Computed values

[r2SCAN meta-GGA] GdPaO4 (I4_1/amd): formation energy = -3.97 eV/atom